Al2 Na7 Sb5 (space group P21/m) by r2SCAN+rVV10 → average partial charge on sodium by Bader partitioning 0.81 e, average partial charge on aluminum by Bader partitioning 1.62 e, average partial charge on antimony by Bader partitioning -1.78 e
Fe1 Os1 Te4 (space group P2/m) by DFT-r2SCAN → average partial charge on iron by Bader partitioning 0.28 e, average partial charge on osmium by Bader partitioning -0.18 e, average partial charge on tellurium by Bader partitioning -0.03 e
Ba2 Fr1 Nb3 O10 (space group P4/mmm) by DFT-r2SCAN → average partial charge on francium by Bader partitioning 0.92 e, average partial charge on barium by Bader partitioning 1.59 e, average partial charge on niobium by Bader partitioning 2.81 e, average partial charge on oxygen by Bader partitioning -1.25 e
AmTiO3Cl (space group C2/m) by DFT-r2SCAN → average partial charge on americium by Bader partitioning 2.10 e, average partial charge on titanium by Bader partitioning 2.34 e, average partial charge on oxygen by Bader partitioning -1.23 e, average partial charge on chlorine by Bader partitioning -0.74 e
Gd1 In1 Te2 (space group R-3m) by r2SCAN+rVV10 → average partial charge on gadolinium by Bader partitioning 1.71 e, average partial charge on indium by Bader partitioning 0.56 e, average partial charge on tellurium by Bader partitioning -1.14 e
Cs2RbCr2Br7 (space group I4/mmm) by r2SCAN+U+rVV10 → average partial charge on cesium by Bader partitioning 0.84 e, average partial charge on rubidium by Bader partitioning 0.87 e, average partial charge on chromium by Bader partitioning 1.26 e, average partial charge on bromine by Bader partitioning -0.72 e
Ni5 Pt1 (space group Amm2) by DFT-r2SCAN → average partial charge on nickel by Bader partitioning 0.11 e, average partial charge on platinum by Bader partitioning -0.56 e
Ni3 Pd4 (space group C2/m) by DFT-r2SCAN → average partial charge on nickel by Bader partitioning 0.29 e, average partial charge on palladium by Bader partitioning -0.22 e